{"formula": "β-Si3N4", "sg": "P63/m", "case": "C on Si's site next to Ti on Si's site, charge +1, spin 1/2, about C1 symmetry, nucleus: N with 2 Si at 1.72 Å, with the most spin", "xc": "r2SCAN on HSE06 geometries", "remark": "in a test radical the isotropic part was over 25% off the all-electron value", "isotropic hyperfine parameter A_iso of ¹⁴N [MHz]": 46.8, "axial part b of the ¹⁴N hyperfine interaction (A∥ = a_iso + 2b) [MHz]": 36.5}
{"formula": "wurtzite GaN", "sg": "P63mc", "case": "As on N's site next to Mn on Ga's site, charge -1, spin 5/2, about C3v symmetry, nucleus: N with 4 Ga at 1.96 to 1.99 Å, 2.68 Å from the atom with the most spin", "xc": "HSE06", "isotropic hyperfine parameter A_iso of ¹⁴N [MHz]": 5.09, "axial part b of the ¹⁴N hyperfine interaction (A∥ = a_iso + 2b) [MHz]": 0.39, "¹⁴N quadrupole coupling constant e²qQ/h [MHz]": 0.11, "η": 0.00, "local spin population from Voronoi analysis [electrons]": 0.044, "s contribution to the site's PAW-sphere spin magnetisation [electrons]": 0.008}
{"formula": "hexagonal boron nitride", "case": "Be–Al complex (BeB–AlB), at the measured lattice, charge 0, spin 1/2, about C1 symmetry, nucleus: N with 2 B at 1.41 Å and 1 Be at 1.55 Å, 2.55 Å from the atom with the most spin", "xc": "HSE06", "isotropic hyperfine parameter A_iso of ¹⁴N [MHz]": 7.68, "axial part b of the ¹⁴N hyperfine interaction (A∥ = a_iso + 2b) [MHz]": 3.44, "¹⁴N quadrupole coupling constant e²qQ/h [MHz]": -1.73, "η": 0.37, "local spin population from Voronoi analysis [electrons]": 0.057, "s contribution to the site's PAW-sphere spin magnetisation [electrons]": 0.003}
{"formula": "wurtzite aluminum nitride", "sg": "#186", "case": "Mg–C complex (MgAl–CN), charge -1, spin 1/2, about C3v symmetry, nucleus: N with 4 Al at 1.88 to 1.92 Å, 2.94 Å from the atom with the most spin, mean of 3 alike", "xc": "r2SCAN on HSE06 geometries", "remark": "in a test radical the isotropic part was over 25% off the all-electron value", "isotropic hyperfine parameter A_iso of ¹⁴N [MHz]": 7.78, "axial part b of the ¹⁴N hyperfine interaction (A∥ = a_iso + 2b) [MHz]": 2.31}
{"formula": "monoclinic ZrO2", "sg": "P21/c", "case": "Ga on Zr's site next to N on O's site, charge -1, spin 1/2, on the O site with 3 Zr at a mean 2.09 Å, about C1 symmetry, nucleus: N with 1 Ga at 1.98 Å and 2 Zr at 2.20 to 2.21 Å, part of the defect and with the most spin", "xc": "HSE06", "remark": "this charge is never the stable one", "isotropic hyperfine parameter A_iso of ¹⁴N [MHz]": 22.1, "axial part b of the ¹⁴N hyperfine interaction (A∥ = a_iso + 2b) [MHz]": 38.0, "¹⁴N quadrupole coupling constant e²qQ/h [MHz]": 5.75, "η": 0.50, "local spin population from Voronoi analysis [electrons]": 0.894, "s contribution to the site's PAW-sphere spin magnetisation [electrons]": 0.019}
{"formula": "ordered Hf₀.₅Zr₀.₅O₂", "sg": "#7", "case": "N–Al complex (NO–AlHf), polar orthorhombic phase, Hf and Zr in alternate (001) planes, charge +1, spin 1/2, on the O site with 2 Hf and 1 Zr at a mean 2.11 Å, about C1 symmetry, nucleus: N with 1 O at 1.40 Å, 1 Al at 1.93 Å and 1 Zr at 2.36 Å, part of the defect and with the most spin", "xc": "HSE06", "isotropic hyperfine parameter A_iso of ¹⁴N [MHz]": 33.0, "axial part b of the ¹⁴N hyperfine interaction (A∥ = a_iso + 2b) [MHz]": 42.0, "¹⁴N quadrupole coupling constant e²qQ/h [MHz]": -6.70, "η": 0.61, "local spin population from Voronoi analysis [electrons]": 0.813, "s contribution to the site's PAW-sphere spin magnetisation [electrons]": 0.022}